Simulation summary

Calculations on rhombohedral HoB6O9(OH)3 [R3c, rhombohedral] with DFT-r2SCAN yield a distance to the next valence band of 0.00 eV.